Calculations on As on N's site next to interstitial H in wurtzite GaN (space group P63mc) (charge 0, spin 1/2, about Cs symmetry, nucleus: N with 4 Ga at 1.90 to 1.96 Å, 1.96 Å from the atom with the most spin, mean of 2 alike) with DFT-HSE06 (remark: this charge is never the stable one) yield an isotropic ¹⁴N hfcc of 28.4 MHz, a dipolar hyperfine coupling T of ¹⁴N (A∥ = A_iso + 2T) of 3.02 MHz, a N↑ − N↓ in the atom's Voronoi cell of 0.067 electrons, a s contribution to the site's PAW-sphere spin magnetisation of 0.009 electrons and a spin-up minus spin-down p occupation in the atom's PAW sphere of 0.038 electrons. Calculations on the (Mg_Al–Y_Al) defect complex in 2H-AlN (charge 0, spin 1/2, about Cs symmetry, nucleus: N with 3 Al at 1.84 to 1.86 Å and 1 Mg at 1.98 Å, 3.09 Å from the atom with the most spin, mean of 2 alike) with PBEsol on HSE06 geometries yield an isotropic ¹⁴N hfcc of 1.13 MHz, a dipolar hyperfine coupling T of ¹⁴N (A∥ = A_iso + 2T) of 2.88 MHz, a ¹⁴N quadrupole coupling constant e²qQ/h of -0.30 MHz and a N↑ − N↓ in the atom's Voronoi cell of 0.058 electrons. With PBEsol on HSE06 geometries, we obtain for C on B's site next to Si on B's site in h-BN (space group P63/mmc) (at the measured lattice, charge +1, spin 1/2, about C1 symmetry, nucleus: N with 2 B at 1.43 to 1.44 Å and 1 Si at 1.68 Å, 1.68 Å from the atom with the most spin) an isotropic ¹⁴N hfcc of 16.4 MHz, a dipolar hyperfine coupling T of ¹⁴N (A∥ = A_iso + 2T) of 3.59 MHz, a ¹⁴N quadrupole coupling constant e²qQ/h of -1.24 MHz and a N↑ − N↓ in the atom's Voronoi cell of 0.067 electrons. Calculations on the (Hf_Si–V_N) defect complex in beta-Si₃N₄ (charge 0, spin 1/2, on the N site with 3 Si at a mean 1.73 Å, about Cs symmetry, nucleus: N with 3 Si at 1.72 to 1.75 Å, 3.52 Å from the atom with the most spin, mean of 2 alike) with PBEsol on HSE06 geometries yield an isotropic ¹⁴N hfcc of 10.5 MHz, a dipolar hyperfine coupling T of ¹⁴N (A∥ = A_iso + 2T) of 2.02 MHz, a ¹⁴N quadrupole coupling constant e²qQ/h of -2.07 MHz and a N↑ − N↓ in the atom's Voronoi cell of 0.041 electrons. Calculations on a Cr_Si center in sinoite (Si₂N₂O) (charge -1, spin 3/2, about C1 symmetry, nucleus: N with 2 Si at 1.67 to 1.68 Å and 1 Cr at 1.91 Å, 1.91 Å from the atom with the most spin) with PBEsol on HSE06 geometries yield an isotropic ¹⁴N hfcc of -4.34 MHz, a dipolar hyperfine coupling T of ¹⁴N (A∥ = A_iso + 2T) of 0.60 MHz, a ¹⁴N quadrupole coupling constant e²qQ/h of -1.65 MHz and a N↑ − N↓ in the atom's Voronoi cell of 0.043 electrons.